Simulation summary

r2SCAN+rVV10 gives vanadium-site chromium (Cr_V) in WVS3Se in P3m1 (1-in-4 replacement) a density of states within about 0.4 eV of the Fermi level of 0.215 states/eV per atom, a spin polarisation near the Fermi level of -55.91 %, a net spin moment of the cell of 2.721 μB and a largest spin moment on one atom of 1.738 μB.
DFT (PBE) gives HfTiC2 in R-3m a density of states within about 0.4 eV of the Fermi level of 0.161 states/eV per atom.
DFT (PBE) predicts that the Y<sub>Hg</sub><sup>0</sup> defect in Hg<sub>2</sub>CoHf<sub>3</sub>Y<sub>3</sub> in Amm2 (27-atom cell) has a density of states within about 0.4 eV of the Fermi level of 1.092 states/eV per atom.
DFT (PBE) predicts that Pd substituting for Co in CoAgAl4 in R-3m (1 in 4) has a density of states within about 0.4 eV of the Fermi level of 0.464 states/eV per atom.
DFT (PBE) gives Al<sub>2</sub>CuIr in Cmme a density of states within about 0.4 eV of the Fermi level of 0.081 states/eV per atom.
GFN1-xTB (tight binding) predicts that the V<sub>C</sub><sup>0</sup> defect (site 2 of 2) in Si<sub>3</sub>C<sub>2</sub> in R-3m (40-atom cell) has a density of states within about 0.4 eV of the Fermi level of 0.238 states/eV per atom.
rev-vdW-DF2 gives PtRu<sub>3</sub> in Imm2 a density of states within about 0.4 eV of the Fermi level of 1.117 states/eV per atom.
DFT (r2SCAN) gives a neutral Ti-on-Mo antisite (site 1 of 2) in TiMo2ReS8 in Pmm2 (24-atom cell) a density of states within about 0.4 eV of the Fermi level of 0.271 states/eV per atom.
PW91 gives Fe (iron) in R-3m (under +4.5% of biaxial strain in the (111) plane) a density of states within about 0.4 eV of the Fermi level of 0.929 states/eV per atom, a spin polarisation near the Fermi level of 26.45 % and a largest spin moment on one atom of 2.247 μB. Experiment gives unstrained Fe (γ (fcc), Fm-3m) an ordered moment of 0.7 μB (for Fe, approximate, metastable γ-Fe at low temperature).
DFT (PBE) gives Nb substituting for Ta (site 2 of 2) in TiTa3C4 in Pmmm (1 in 12) a density of states within about 0.4 eV of the Fermi level of 0.311 states/eV per atom.
PBE+D3(BJ) gives Al<sub>4</sub>Ba in I4/mmm a density of states within about 0.4 eV of the Fermi level of 0.265 states/eV per atom.
DFT (PBEsol) gives ordered Ta<sub>0.5</sub>Nb<sub>0.5</sub>C in R-3m a density of states within about 0.4 eV of the Fermi level of 0.328 states/eV per atom.